Crystal, Space group, System, Theory, Remark, Formation energy [eV]
Cu6CrO8, Fm-3m, "neutral F interstitial, 30-atom cell, from the pure elements", GGA-PBEsol, -, -2.46
ScAlN2, Cm, "neutral nitrogen vacancy (site 1 of 6), 36-atom supercell, elemental reference states", GGA-PBEsol, -, 3.90
ZrTiMoPd, F-43m, "neutral Mo vacancy, 32-atom cell, from the pure elements", TM, doubtful: it includes the strain energy of another functional's geometry, 1.23
Cd5ZnSe5Te, Pmm2, "neutral cadmium vacancy (site 3 of 5), 24-atom supercell, elemental reference states", optB88-vdW, doubtful: it includes the strain energy of another functional's geometry, 2.37
Ba2Ag4Sn3Ge, P-4m2, "neutral Ge interstitial, 30-atom cell, from the pure elements", BEEF-vdW, doubtful: it includes the strain energy of another functional's geometry, 1.92
Ca2MgZn3, R-3m, "neutral zinc self-interstitial, 24-atom supercell, elemental reference states", r2SCAN meta-GGA, -, -0.20
YMn2B2, I4/mmm, "neutral yttrium-on-manganese antisite, 25-atom supercell, elemental reference states", HSE06 hybrid DFT, doubtful: it includes the strain energy of another functional's geometry, 2.97
paraelectric SbSI, -, "neutral copper interstitial, 24-atom supercell, elemental reference states", HSE06+D3(BJ), doubtful: it includes the strain energy of another functional's geometry, 1.27
In5Ga3As8, P3m1, "neutral arsenic vacancy (next to 4 In), 32-atom supercell, elemental reference states", vdW-DF2, doubtful: it includes the strain energy of another functional's geometry, 0.73
Sc6SiAs2Se3, C2/m, "neutral selenium vacancy (site 1 of 2), 36-atom supercell, elemental reference states", HSE06 hybrid DFT, doubtful: it includes the strain energy of another functional's geometry, 4.30
Hf3Zr2S8Te2, P-3m1, "neutral sulfur vacancy (site 1 of 4), 45-atom supercell, elemental reference states", HSE06+D3(BJ), doubtful: it includes the strain energy of another functional's geometry, 4.48
MgCu2GeSe4, I-42m, "neutral copper-on-magnesium antisite, 32-atom supercell, elemental reference states", vdW-DF-cx, doubtful: it includes the strain energy of another functional's geometry, 2.21
chalcopyrite GaAlAs2, -, "neutral gallium-on-arsenic antisite, 40-atom supercell, elemental reference states", DFT-LDA, doubtful: it includes the strain energy of another functional's geometry, 2.63
Cs2RbGaF6, Fm-3m, "neutral rubidium vacancy, 40-atom supercell, elemental reference states", r2SCAN+D3(BJ), -, 6.95
Ba2Cu4SnSb3, P-4m2, "neutral copper vacancy (site 1 of 3), 30-atom supercell, elemental reference states", r2SCAN meta-GGA, -, 0.20
Ca2Pt4SnSi3, P-4m2, "neutral silicon vacancy (4-fold site), 30-atom supercell, elemental reference states", PET-OMat-S (machine-learned potential), -, 0.10